Simulation summary

SCAN+rVV10 predicts that Ca2PtAu (P21/m) has a calculated bandgap energy of 0.00 eV.